{"formula": "CuTl₅", "sg": "P4/mmm, No. 123", "case": "using the CuIn₅ cell parameters", "xc": "hybrid DFT (HSE06)", "remark": "doubtful", "density of states N(E) averaged over approximately EF ± 0.2 eV [states/eV per atom]": 0.347}
{"formula": "ZrTaSnSe6", "sg": "Cm", "case": "on the lattice of ZrTaSnS6", "xc": "rVV10", "density of states N(E) averaged over approximately EF ± 0.2 eV [states/eV per atom]": 0.255, "Hill-averaged shear modulus GH [GPa]": 34.96, "Young's modulus (Voigt–Reuss–Hill average) [GPa]": 90.39, "Poisson's ratio νH in the Hill approximation": 0.293}
{"formula": "B2 PdAl", "case": "+0.5% [111] uniaxial strain", "xc": "DFT-PBEsol", "density of states N(E) averaged over approximately EF ± 0.2 eV [states/eV per atom]": 0.317, "Fermi velocity averaged over the Fermi surface [10⁵ m/s]": 10.41, "strain energy Es [meV atom⁻¹]": 0.202, "σ (uniaxial, tension positive) [GPa]": 1.129}
{"formula": "Ta₃SnC", "sg": "Cmcm, No. 63", "xc": "DFT-PBEsol", "density of states N(E) averaged over approximately EF ± 0.2 eV [states/eV per atom]": 0.583, "Hill-averaged shear modulus GH [GPa]": 67.54, "Young's modulus (Voigt–Reuss–Hill average) [GPa]": 181.3, "Poisson's ratio νH in the Hill approximation": 0.342, "vL (polycrystal) [km/s]": 4.465, "polycrystalline shear wave velocity [km/s]": 2.186}
{"formula": "V₂GaSi", "sg": "P6₃/mmc, No. 194", "xc": "r2SCAN+rVV10", "density of states N(E) averaged over approximately EF ± 0.2 eV [states/eV per atom]": 0.838}
{"formula": "Cu₃Sn", "sg": "P6₃/mmc, No. 194", "xc": "DFT-PBEsol", "remark": "doubtful", "density of states N(E) averaged over approximately EF ± 0.2 eV [states/eV per atom]": 0.289}
{"formula": "TaCuSi", "sg": "P6₃/mmc, No. 194", "case": "using the HfCuSi cell parameters", "xc": "HSE12s", "density of states N(E) averaged over approximately EF ± 0.2 eV [states/eV per atom]": 0.341}
{"formula": "Hf₃Pt₂PdAl₃", "sg": "P6̄2m, No. 189", "xc": "optB88-vdW", "density of states N(E) averaged over approximately EF ± 0.2 eV [states/eV per atom]": 0.297}
{"formula": "Sr₂MgNbO₆", "sg": "C2/m, No. 12", "case": "-3% (001) biaxial strain", "xc": "DFT (r2SCAN)", "density of states N(E) averaged over approximately EF ± 0.2 eV [states/eV per atom]": 0.716, "strain energy Es [meV atom⁻¹]": 19.75, "average in-plane stress (σxx + σyy)/2 (tensile > 0) [GPa]": -7.908}
{"formula": "La₃RuSn", "sg": "Pm3̄m, No. 221", "case": "P = 2 GPa", "xc": "DFT (r2SCAN)", "density of states N(E) averaged over approximately EF ± 0.2 eV [states/eV per atom]": 0.500}
{"formula": "CuGeO₃", "sg": "R3c, No. 161", "xc": "r2SCAN+D3(BJ)", "density of states N(E) averaged over approximately EF ± 0.2 eV [states/eV per atom]": 0.418, "spin polarization ratio near the Fermi energy [%]": -100, "max. atomic spin moment ms [μ_B]": 0.644}
{"formula": "PbGe₉", "sg": "I4̄m2, No. 119", "case": "+0.5% (100) biaxial strain", "xc": "optPBE-vdW", "density of states N(E) averaged over approximately EF ± 0.2 eV [states/eV per atom]": 0.087}
{"formula": "AuSn₄", "sg": "I4₁/a, No. 88", "xc": "DFT (LDA)", "density of states N(E) averaged over approximately EF ± 0.2 eV [states/eV per atom]": 0.507}
{"formula": "Ta₃B₂", "sg": "P4/mbm, No. 127", "case": "-3% (110) biaxial strain", "xc": "rSCAN", "density of states N(E) averaged over approximately EF ± 0.2 eV [states/eV per atom]": 0.248}
{"formula": "Ta₂P", "sg": "I4/mcm, No. 140", "xc": "DFT-PBEsol", "density of states N(E) averaged over approximately EF ± 0.2 eV [states/eV per atom]": 0.704, "Hill-averaged shear modulus GH [GPa]": 88.66, "Young's modulus (Voigt–Reuss–Hill average) [GPa]": 236.5, "elastic stiffness coefficient c11 [GPa]": 408.2, "elastic stiffness coefficient c12 [GPa]": 185.3, "elastic stiffness coefficient c13 [GPa]": 175.9}
{"formula": "PdAl₆", "sg": "P4/mmm, No. 123", "xc": "LDA+SOC", "density of states N(E) averaged over approximately EF ± 0.2 eV [states/eV per atom]": 0.408}